Compound, Symmetry, Theory, Remark, Energy of mixing from Sr2IrCd2 and Sr2IrIn2 in the C2/m structure [meV/atom]
Sr2IrCdIn, Cm, optB88-vdW, doubtful: it includes the strain energy of another functional's geometry, 6.481